Computed values

amorphous In-Ga-Zn oxide (In:Ga:Zn = 1:3:2), Zn atom (bonded to 4 O at 1.94 to 2.06 Å), defect-free, quenched sample 7 by r²SCAN with semicore states (remark: such values missed their lab check; a learned potential made the glass) => QCC C_Q for Zn-67 22.8 MHz
amorphous mixed oxide of indium, gallium and zinc in the atomic proportions 1:1:4, Zn atom (bonded to 3 O; to 4 O without the defect; 1.82 Å from the defect) at an O vacancy (charge 0; the missing O was bonded to 4 Zn; nearest metals Zn at 1.7 Å, Zn at 1.8 Å, Zn at 2.0 Å, Zn at 2.1 Å and Zn at 2.8 Å) by HSE06 on r²SCAN geometries (remark: such values missed their lab check; a learned potential made the glass) => QCC C_Q for Zn-67 17.9 MHz
Ga-Zn-O in the amorphous phase (Ga:Zn at. ratio 1:5), Zn atom (bonded to 4 O; 3.72 Å from the defect) at an O vacancy holding two H (charge +2; as one H on metal and a hydroxyl; the missing O was bonded to 4 Zn; nearest metals Zn at 2.1 Å, Zn at 2.2 Å, Zn at 2.3 Å, Zn at 2.8 Å and Zn at 3.7 Å) by r2SCAN (remark: such values missed their lab check; a learned potential made the glass) => QCC C_Q for Zn-67 20.8 MHz, η_Q 0.73
amorphous In-Ga-Zn oxide (In:Ga:Zn = 4:2:3), Zn atom (bonded to 5 O at 1.90 to 2.37 Å), defect-free, quenched sample 6 by r²SCAN with semicore states (remark: such values missed their lab check; a learned potential made the glass) => QCC C_Q for Zn-67 -26.3 MHz
amorphous mixed oxide of indium, gallium and zinc in the atomic proportions 1:1:2, Zn atom (bonded to 4 O; 3.00 Å from the defect) at interstitial H (charge +1; as a hydroxyl; nearest metals Zn at 2.5 Å, Zn at 2.6 Å, Zn at 2.6 Å, Zn at 2.9 Å and Zn at 3.0 Å) by LAK on r²SCAN geometries (remark: such values missed their lab check; a learned potential made the glass; includes a lasting rearrangement of the glass) => QCC C_Q for Zn-67 -19.6 MHz
amorphous InGaZnO4, Zn atom (bonded to 4 O; 2.71 Å from the defect) at interstitial H (charge -1; as a hydroxyl; nearest metals Ga at 2.3 Å, Ga at 2.4 Å, Ga at 2.7 Å, Zn at 2.7 Å and Zn at 2.7 Å) by r2SCAN (remark: such values missed their lab check; a learned potential made the glass; the structure isn't a minimum in HSE06; it may ionize in a larger cell; metals trap two of the electrons, and in HSE06 such forms are almost never as stable as charge +1; includes a lasting rearrangement of the glass) => QCC C_Q for Zn-67 27.1 MHz, η_Q 0.56
amorphous In-Zn oxide (In:Zn = 1:5), Zn atom (bonded to 4 O at 1.92 to 2.06 Å) (the higher in coupling of 2 such), defect-free, quenched sample 1 by r²SCAN with semicore states (remark: such values missed their lab check; a learned potential made the glass) => QCC C_Q for Zn-67 27.3 MHz
In-Zn-O in the amorphous phase (In:Zn at. ratio 1:3), Zn atom (neighbours O at 1.95, 2.00 and 2.05 Å; H at 1.69 Å; nearest metal Zn at 2.93 Å; 1.69 Å from the defect) at interstitial H (charge -1; as H on metal; nearest metals Zn at 1.7 Å, In at 1.9 Å, Zn at 2.6 Å, Zn at 2.8 Å and Zn at 3.2 Å) by r2SCAN (remark: such values missed their lab check; a learned potential made the glass; usually not the lowest form at this charge) => QCC C_Q for Zn-67 16.1 MHz, η_Q 0.83
amorphous In-Ga-Zn oxide (In:Ga:Zn = 5:1:6), Zn atom (bonded to 4 O at 1.94 to 2.12 Å), defect-free, quenched sample 2 by r²SCAN with semicore states (remark: such values missed their lab check; a learned potential made the glass; the sign means little, as η is near 1) => QCC C_Q for Zn-67 28.6 MHz
amorphous Ga-Zn oxide (Ga:Zn = 1:2), Zn atom (bonded to 4 O; 3.75 Å from the defect) at an O vacancy holding one H (charge -1; as H on metal; the missing O was bonded to 2 Ga and 2 Zn; nearest metals Ga at 1.8 Å, Zn at 2.6 Å, Zn at 2.8 Å, Zn at 3.3 Å and Zn at 3.4 Å) by HSE06 on r²SCAN geometries (remark: such values missed their lab check; a learned potential made the glass; metals trap two of the electrons, and in HSE06 such forms are almost never as stable as charge +1; includes a lasting rearrangement of the glass) => QCC C_Q for Zn-67 18.5 MHz
amorphous mixed oxide of indium, gallium and zinc in the atomic proportions 3:1:1, Zn atom (bonded to 4 O at 1.92 to 2.01 Å), pristine, quenched model 4 by LAK on r²SCAN geometries (remark: such values missed their lab check; a learned potential made the glass) => QCC C_Q for Zn-67 -18.3 MHz
amorphous In-Ga-Zn oxide (In:Ga:Zn = 2:1:1), Zn atom (bonded to 4 O; to 5 O without the defect; 3.49 Å from the defect) at interstitial H (charge -1; as H on metal; nearest metals Zn at 1.6 Å, In at 2.1 Å, Ga at 2.7 Å, Zn at 2.8 Å and In at 3.2 Å) by r2SCAN (remark: such values missed their lab check; a learned potential made the glass; usually not the lowest form at this charge) => QCC C_Q for Zn-67 -18.9 MHz, η_Q 0.27
amorphous In-Ga-Zn oxide (In:Ga:Zn = 2:1:3), Zn atom (bonded to 4 O; 2.81 Å from the defect) at interstitial H (charge -1; as a hydroxyl; nearest metals Zn at 2.4 Å, Zn at 2.6 Å, In at 2.7 Å, In at 2.7 Å and Zn at 2.8 Å) by r2SCAN (remark: such values missed their lab check; a learned potential made the glass; it may ionize in a larger cell; metals trap two of the electrons, and in HSE06 such forms are almost never as stable as charge +1; includes a lasting rearrangement of the glass; the sign means little, as η is near 1) => QCC C_Q for Zn-67 -17.2 MHz, η_Q 0.96
amorphous In-Ga-Zn oxide (In:Ga:Zn = 1:2:1), Zn atom (bonded to 5 O at 1.94 to 2.44 Å), defect-free, quenched sample 1 by HSE06 on r²SCAN geometries (remark: such values missed their lab check; a learned potential made the glass) => QCC C_Q for Zn-67 20.1 MHz
amorphous In-Ga-Zn oxide (In:Ga:Zn = 4:1:1), Zn atom (bonded to 4 O; 2.43 Å from the defect) at interstitial H (charge +1; as a hydroxyl; nearest metals Zn at 2.4 Å, In at 2.5 Å, In at 2.6 Å, In at 2.7 Å and In at 2.7 Å) by LAK on r²SCAN geometries (remark: such values missed their lab check; a learned potential made the glass) => QCC C_Q for Zn-67 -17.9 MHz
amorphous In-Ga-Zn oxide (In:Ga:Zn = 3:1:2), Zn atom (bonded to 4 O at 1.94 to 2.06 Å), defect-free, quenched sample 7 by r2SCAN (remark: such values missed their lab check; a learned potential made the glass) => QCC C_Q for Zn-67 14.6 MHz, η_Q 0.61
In-Zn-O in the amorphous phase (In:Zn at. ratio 1:1), Zn atom (bonded to 5 O at 2.02 to 2.10 Å), pristine, quenched model 1 by r²SCAN with semicore states (remark: such values missed their lab check; a learned potential made the glass) => QCC C_Q for Zn-67 13.6 MHz
amorphous Ga-Zn oxide (Ga:Zn = 2:1), Zn atom (bonded to 4 O; 3.00 Å from the defect) at an O vacancy (charge +2; the missing O was bonded to 3 Ga; nearest metals Ga at 2.4 Å, Ga at 2.5 Å, Ga at 2.6 Å, Ga at 2.8 Å and Zn at 3.0 Å) by LAK on r²SCAN geometries (remark: such values missed their lab check; a learned potential made the glass; includes a lasting rearrangement of the glass) => QCC C_Q for Zn-67 -18.7 MHz
In-Zn-O in the amorphous phase (In:Zn at. ratio 2:1), Zn atom (bonded to 4 O at 1.90 to 2.10 Å), pristine, quenched model 2 by r²SCAN with semicore states (remark: such values missed their lab check; a learned potential made the glass) => QCC C_Q for Zn-67 19.7 MHz